{"formula": "AgCd4InTe2Se4", "sg": "C2", "xc": "r2SCAN+rVV10", "bulk modulus [GPa]": 49}
{"formula": "Cu2Cd5InS8", "sg": "Pm", "xc": "DFT-r2SCAN", "bulk modulus [GPa]": 63}